Simulation summary

HSE06 predicts that trigonal W2Si3C5 (P3m1) has a formation energy from the elements of 0.24 eV/atom.
LDA predicts that trigonal RbInGeBr6 (P312) has a m_e* of 0.74 m_0.